Calculated properties

We ran r²SCAN+rVV10 on an O atom (in a molecule with no bond to the surface; bonded to H and Si; accepting an H bond from O, donating an H bond to O) of intact adsorbed SiMe3(OH) on OH-terminated amorphous SiO2 (4.1 OH nm⁻²) (coverage 0.69 per nm²) (remark: one small patch, and a learned potential made the glass; the surface is metastable, as it has a lower form) and found that its r(O-H) is 0.97 Å, its r(O-Si) is 1.68 Å, its H-bond distance as acceptor, measured to the H on the donor O is 1.60 Å, its H···A contact length of the donated hydrogen bond (A = O) is 1.87 Å and its height h above the top non-H atom of the adsorbate-free slab is -0.6 Å.
When a surface O atom (bonded to H and 2 Al, and to W of the adsorbate; donating 2 H bonds to O; level with the adsorbate-free surface's top heavy atom; one of 2 alike) beside the adsorbed product of the step O-H* + W(NtBu)2(NMe2)2 → O-W(NtBu)2(NMe2)* + HNMe2 on hydroxylated α-Al2O3(0001) termination with 15.3 μ-OH/nm² (coverage 0.73 per nm²) is calculated with r²SCAN+rVV10 (remark: the product may have lower forms), the r(O-H) is 0.98 Å, the shortest O–Al bond length is 1.84 Å, the longest O–Al bond is 2.00 Å, the r(O_surf–W_ads) is 2.38 Å and the H···O length of the shortest donated hydrogen bond is 2.03 Å.
We ran r²SCAN+rVV10 on a surface O atom (bonded to H and Ta, and to Hf of the adsorbate; 0.9 Å below the adsorbate-free surface's top heavy atom) beside the adsorbed product of the step O-H* + O-Hf(NEtMe)3* → (O)2Hf(NEtMe)2* + HNEtMe (earlier: Hf(NEtMe)4 binds at O-H and loses NEtMe as HNEtMe) on OH-terminated amorphous Ta2O5 (4.7 OH nm⁻²) (coverage 0.79 per nm²) (remark: one small patch, and a learned potential made the glass; the surface is metastable, as it has a lower form; the product may have lower forms) and found that its r(O-H) is 0.96 Å, its r(O-Ta) is 2.10 Å and its r(O_surf–Hf_ads) is 2.14 Å.